Simulation summary

Calculations on interstitial H in amorphous In-Si-Zn oxide (In:Si:Zn = 3:1:2) (145-atom sample no. 3) with HSE06 + transition-state theory with r²SCAN prefactors (remark: a learned potential made the glass; the activation energy is too high, to judge by measurements on In-Ga-Zn oxides) yield an activation energy of diffusion for the defect in the +1 charge state, 100–400 °C of 1.13 eV and a log10 D_0 (cm²/s), q = +1, 100–400 °C of -1.8.
Calculations on H interstitial in amorphous In-Ge-O (In:Ge = 5:1) (155-atom sample no. 2) with HISS + transition-state theory with r²SCAN prefactors (remark: a learned potential made the glass; the activation energy is too high, to judge by measurements on In-Ga-Zn oxides; corrected for the glass's own relaxation) yield an activation energy of diffusion for the defect in the +1 charge state, 100–400 °C of 1.39 eV and a log10 D_0 (cm²/s), q = +1, 100–400 °C of -2.1.
Calculations on H_i in a-InGaZnO4 (quench rate 3 K/ps) (168-atom sample no. 6) with r²SCAN + transition-state theory (remark: a learned potential made the glass; the activation energy is too high, to judge by measurements) yield an activation energy of diffusion for the defect in the +1 charge state, 100–400 °C of 1.28 eV and a log10 D_0 (cm²/s), q = +1, 100–400 °C of -1.3.